First-principles data

compound; system; theory; remark; result
Si(110) slab with the remaining surface sites capped by H atoms; reaction SiH2Br2(g) → SiH2Br* + Br* (dissociative adsorption) at two bonded surface atoms (bare Si and bare Si), 1.25 nm² supercell; HSE06-D3(BJ)//r2SCAN+rVV10; not checked against measurements; "adsorption energy E_ads of the reactant (negative = exothermic) -0.69 eV; E_rxn of the product vs. separated reactants -2.79 eV"
otherwise H-terminated Ge(001)-(2×1); "reaction GeH4(g) → GeH3* + H* (dissociative adsorption; GeH3 goes to the Ge atom and H to the Sn atom) at the two atoms of one dimer (bare Ge and bare Sn), 2.56 nm² surface cell"; r2SCAN+rVV10; not checked against measurements; "E_ads before reaction (negative = bound) -0.39 eV; energy of reaction from isolated reactants to product, at the best site identified -1.56 eV"
α-cristobalite SiO2(101) slab terminated by 4.9 single Si–OH groups per nm² of surface; etch step (*O)3SiBr + H2O(g) → (*O)3Si(OH) + HBr(g) (H2O replacing Br), 1.63 nm² surface cell; r2SCAN+rVV10; not checked against measurements; "adsorption energy E_ads before reaction (negative = exothermic) -0.65 eV; E_rxn (non-interacting products minus non-interacting reactants) -0.27 eV; reaction energy ΔEr (free reactants to adsorbed products, desorption excluded) -0.68 eV; desorption energy E_des of the volatile product 0.41 eV"
amorphous HfO2 surface with an F coverage of 6.7 nm⁻²; etch step HBr(g) → Br (on 1 Hf) + H (on 1 O) (HBr splitting its H-Br bond, starting over Hf and O), 1.19 nm² surface cell; ωB97M-V//r2SCAN+rVV10; "not checked against measurements; one patch of a glass that a learned potential made; the surface is metastable, as it has a lower form"; "E_ads before reaction (negative = bound) -0.59 eV; reaction energy with the separated reactants as the zero of energy -1.13 eV"
hydroxylated β-Ga2O3(010), with 5.8 terminal OH and 5.8 bridging OH per nm²; reaction O-H* + ZnMe2 → O-ZnMe* + CH4 (first ligand exchange), 1.37 nm² cell; ωB97M-V//r2SCAN+rVV10; not checked against measurements; "E_ads before reaction (negative = bound) -0.75 eV; reaction energy with both reactants and products at infinite separation -1.99 eV; E(adsorbed products) − E(separated reactants), before desorption -2.13 eV; desorption energy E_des (gaseous product) 0.14 eV"
otherwise H-passivated 4H-SiC(000-1); reaction SiH2Cl2(g) → SiHCl2* + H* (dissociative adsorption) at two neighbouring top atoms (bare C and bare C), 0.98 nm² surface cell; RPBE//r2SCAN+rVV10; not checked against measurements; "E_ads before reaction (negative = bound) 0.17 eV; reaction energy with the separated reactants as the zero of energy, to the product -3.49 eV"
otherwise clean GaAs(001)-c(4×4)α; "reaction PH3(g) + CH3* → PH2* + CH4(g) (exchange with a surface group; the molecule's H atom bonds to the surface group's C atom, and the rest of the molecule stays on the surface) at a surface Ga atom, a neighbouring As bears H, the dimer is the middle one of its block, 1.28 nm² cell"; r2SCAN+rVV10; not checked against measurements; "E_ads before reaction (negative = bound) -0.68 eV; reaction energy with both reactants and products at infinite separation 0.15 eV; E(adsorbed products) − E(separated reactants), before desorption -0.04 eV; desorption energy E_des (gaseous product) 0.20 eV"
clean Si0.5Ge0.5(001)-(2×1) at the in-plane lattice constant of Si (−2.0% strain); "reaction AsH3(g) → AsH2* + H* (dissociative adsorption; AsH2 goes to the Ge atom and H to the Si atom) at the two atoms of one dimer (bare Si and bare Ge), 2.36 nm² surface cell"; r2SCAN+rVV10; "not checked against measurements; one random arrangement of the alloy; the adsorbed state is at another site"; E_ads before reaction (negative = bound) -1.08 eV
ZnF2(110); ligand transfer F* + SiCl4 → Cl* + SiFCl3, which hands Cl to a top Zn atom (originally bonded to 5 F), 1.65 nm² cell; HSE06-D3(BJ)//r2SCAN+rVV10; not checked against measurements; "E_ads before reaction (negative = bound) -0.76 eV; energy of the separated products relative to the separated reactants -0.73 eV; energy of the adsorbed products relative to the separated reactants, before desorption -0.96 eV; desorption energy of the product molecule 0.23 eV"
clean (0001)-oriented α-Al2O3 slab; ligand transfer O* + CF4 → O-CF3* + F*, which hands F to a top Al atom (originally bonded to 3 O), 1.37 nm² surface cell; r2SCAN+rVV10; not checked against measurements; "E_ads before reaction (negative = bound) -0.45 eV; E_rxn at the lowest-energy site found, separated reactants → product -1.61 eV"
otherwise hydrogen-covered GaN(0001) surface; "reaction GaCl3(g) + NH2* → NH(GaCl2)* + HCl(g) (exchange with a surface group; the two bonds swap partners) at a surface Ga atom, 0.75 ML H coverage, H on an adjacent Ga, 1.05 nm² surface cell"; RPBE//r2SCAN+rVV10; "not checked against measurements; the surface rearranged as it relaxed"; "E_ads before reaction (negative = bound) -1.27 eV; reaction energy with both reactants and products at infinite separation 0.41 eV; E(adsorbed products) − E(separated reactants), before desorption 0.35 eV; desorption energy E_des (gaseous product) 0.06 eV"
β-Si3N4(0001), surface coverage 6.0 NH2 nm⁻² and 6.0 NH nm⁻²; "reaction N-Ti(NMe2)3* + NH3 → N-Ti(NH2)(NMe2)2* + HNMe2 (co-reactant's ligand exchange; following N-H* + Ti(NMe2)4 → N-Ti(NMe2)3* + HNMe2; the grafted Ti is bonded to one NH of the surface), 1.50 nm² surface cell"; r2SCAN+rVV10; not checked against measurements; "E_ads before reaction (negative = bound) -0.43 eV; reaction energy with both reactants and products at infinite separation 0.01 eV; E(adsorbed products) − E(separated reactants), before desorption 0.19 eV"
F-covered monoclinic ZrO2(-111), 18.0 F atoms/nm²; ligand transfer F* + GaCl3 → Cl* + GaFCl2, which hands Cl to a top Zr atom (originally bonded to 5 F and 3 O), 1.33 nm² surface cell; rev-vdW-DF2//r2SCAN+rVV10; "not checked against measurements; the starting site has a lower form; the surface is metastable, as it has a lower form"; E_ads before reaction (negative = bound) -0.69 eV
fluorinated anatase TiO2(001), with 4.7 terminal F per nm²; etch step HF(g) → F (on 1 Ti) + H (on 1 O) (HF splitting its H-F bond, starting over Ti and O), 1.28 nm² surface cell; rev-vdW-DF2//r2SCAN+rVV10; not checked against measurements; "E_ads before reaction (negative = bound) -0.23 eV; reaction energy with the separated reactants as the zero of energy -0.65 eV"
bare Mo(110); reaction MoF6 → MoF5* + F* (dissociative adsorption), 1.12 nm² cell; r2SCAN+rVV10; not checked against measurements; E_ads before reaction (negative = bound) -3.39 eV
hydroxylated hexagonal La2O3(0001), with 10.0 OH per nm²; reaction O-H* + ZrCp(NMe2)3 → O-Zr(C5H5)(NMe2)2* + HNMe2 (first ligand exchange), 1.20 nm² cell; r2SCAN+rVV10; not checked against measurements; "E_ads before reaction (negative = bound) -1.44 eV; reaction energy with both reactants and products at infinite separation -1.36 eV; reaction energy ΔE, separated reactants → separated products, at the most favorable site found -1.93 eV; E(adsorbed products) − E(separated reactants), before desorption -1.89 eV; desorption energy E_des (gaseous product) 0.54 eV"
clean Si(001)-(2×1) surface with a nearby Ga atom in the nearest equivalent top site without a bond to the reaction site; reaction SiH3CH3(g) → SiH2CH3* + H* (dissociative adsorption) at the two atoms of one dimer (bare Si and bare Si), 2.36 nm² surface cell; RPBE//r2SCAN+rVV10; not checked against measurements; "E_ads before reaction (negative = bound) -0.01 eV; reaction energy with the separated reactants as the zero of energy, to the product -1.64 eV"
α-AlF3(01-12) at the hexacoordinated surface site; ligand transfer F* + Al(CH3)3 → CH3* + AlF(CH3)2, which hands CH3 to a top Al atom (originally bonded to 6 F), 1.92 nm² surface cell; HSE06-D3(BJ)//r2SCAN+rVV10; not checked against measurements; "E_ads before reaction (negative = bound) -1.82 eV; energy of the separated products relative to the separated reactants -0.04 eV; energy of the adsorbed products relative to the separated reactants, before desorption -1.95 eV; desorption energy of the product molecule 1.91 eV"
amorphous InGaZnO4 with a surface OH density of 6.9 nm⁻²; "reaction O-GaCl2* + H2O → O-GaCl(OH)* + HCl (co-reactant's ligand exchange; following O-H* + GaCl3 → O-GaCl2* + HCl; the grafted Ga is bonded to one O and one OH of the surface), 1.16 nm² supercell"; HSE06-D3(BJ)//r2SCAN+rVV10; "not checked against measurements; one patch of a glass that a learned potential made"; "adsorption energy E_ads of the reactant (negative = exothermic) -0.84 eV; E_rxn (non-interacting reactants to non-interacting products) 0.78 eV; ΔE_rxn (separated reactants → separated products, best site found) 0.61 eV; energy of reaction with all products still adsorbed, relative to the isolated reactants 0.31 eV; desorption energy of the gaseous byproduct 0.47 eV"
Ge(100)-(2×1), with one H on each dimer atom; reaction Ge-H* + Hf(NEtMe)4 → Ge-Hf(NEtMe)3* + HNEtMe (ligand exchange on a hydrogen-ended surface), 1.28 nm² cell; RPBE//r2SCAN+rVV10; not checked against measurements; "E_ads before reaction (negative = bound) 0.67 eV; reaction energy with both reactants and products at infinite separation 0.32 eV; E(adsorbed products) − E(separated reactants), before desorption 1.18 eV; desorption energy E_des (gaseous product) -0.86 eV"
Ru(0001), with a quarter layer of O in hcp hollows (2×2); etch step HBr(g) → Br (on 1 Ru) + H (on 1 O) (HBr splitting its H-Br bond, starting over Ru and O), 1.01 nm² surface cell; r2SCAN+rVV10; not checked against measurements; "E_ads before reaction (negative = bound) -0.84 eV; reaction energy with the separated reactants as the zero of energy -1.53 eV"
fluorinated hexagonal wurtzite (P6_3mc) ZnO(10-10) with 11.9 F/nm²; ligand transfer F* + AlCl(CH3)2 → CH3* + AlFCl(CH3), which hands CH3 to a top Zn atom (originally bonded to 4 F and 1 O), 1.34 nm² surface cell; rev-vdW-DF2//r2SCAN+rVV10; "not checked against measurements; the surface is metastable, as it has a lower form"; "E_ads before reaction (negative = bound) -1.69 eV; energy of the separated products relative to the separated reactants -0.43 eV; energy of the adsorbed products relative to the separated reactants, before desorption -2.01 eV; desorption energy of the product molecule 1.58 eV; reaction energy with the surface in its lowest-energy configuration found, separated reactants to separated products -0.66 eV"
bare bixbyite In2O3(111); ligand transfer O* + SiF4 → O-SiF3* + F*, which hands F to a top In atom (originally bonded to 5 O), 1.78 nm² cell; HSE06-D3(BJ)//r2SCAN+rVV10; not checked against measurements; E_ads before reaction (negative = bound) -1.30 eV
(100) surface of β-ZrF4; ligand transfer F* + CCl4 → Cl* + CFCl3, which hands Cl to a top Zr atom (originally bonded to 6 F), 1.54 nm² surface cell; RPBE//r2SCAN+rVV10; not checked against measurements; "E_ads before reaction (negative = bound) 0.70 eV; energy of the separated products relative to the separated reactants 0.17 eV; energy of the adsorbed products relative to the separated reactants, before desorption 1.28 eV; desorption energy of the product molecule -1.11 eV"